LDA predicts that the (100) surface of Zr3S (space group I-4) (10.7 Å film) has a mean density of states in a window of roughly ±0.2 eV centred on EF of 1.087 states/eV per atom.
GGA-PBEsol gives a neutral Nb vacancy in ZrTi3NbN5 (space group R3m) (40-atom cell) a mean density of states in a window of roughly ±0.4 eV centred on EF of 0.377 states/eV per atom.